First-principles data

When the recoil ejection of Cu from the surface of initially bare Cu(111), then modified (added O: 4.6 per nm²) (kick along the outward normal to the Cu atom, which has 9 Cu-Cu and 1 Cu-O bonds to the surface and lies 1.10 Å below the highest atom, 0.66 nm² cell at 0 K, one trajectory after a recoil of 6.947 eV) is calculated with r²SCAN molecular dynamics, the E_⊥(Cu) at t = 13.01 fs is 6.15 eV, the E_⊥(Cu) at t = 23.59 fs is 5.52 eV, the E_⊥(Cu) at t = 36.99 fs is 4.81 eV, the E_⊥(Cu) at t = 49.1 fs is 4.04 eV, the E_⊥(Cu) at t = 65.36 fs is 3.09 eV and the E_⊥(Cu) at t = 83.3 fs is 2.26 eV.